Simulation summary

Q: What does OFR2 give for a neutral Mg-on-Zr antisite (site 5 of 5) in Mg3HfZr12 [P4/mmm] (32-atom cell, from the pure elements) (remark: doubtful: it includes the strain energy of another functional's geometry)?
A: The formation energy E_f is 0.39 eV.

Task: estimate the r²SCAN result for monoclinic SnZnBa2 [P2_1/m].
Answer: volume per atom 38.2 A^3/atom

Q: What does PBEsol give for a neutral missing B atom (v_B) (site 2 of 2) in hexagonal Ta4B3Sn [P6_3/mmc] (48-atom cell, chemical potentials of the pure elements)?
A: The formation energy E_f is 2.36 eV.

Task: estimate the r²SCAN result for the (0 0 1) facet of monoclinic Al3Ag8 [C2/m] (d_slab = 10.1 Å).
Answer: WF 4.19 eV